Calculated properties

AgSn2SbSe4 (P2/m)
functional: HSE06
calculated band gap with spin-orbit coupling: 0.00 eV